Formula & System & Theory & Remark & ¹⁷O quadrupole coupling C_Q (eQV_zz/h) [MHz] & Electric field gradient asymmetry parameter \\
\hline
InGaZnO₄ with an amorphous structure & O atom (bonded to 2 In, 1 Ga and 1 Zn; 3.74 Å from the defect) at interstitial H (charge +1; as a hydroxyl; nearest metals Zn at 2.2 Å, Ga at 2.4 Å, In at 2.7 Å, Ga at 2.8 Å and In at 2.9 Å) & r2SCAN & such values missed their lab check; a learned potential made the glass & 2.76 & 0.38 \\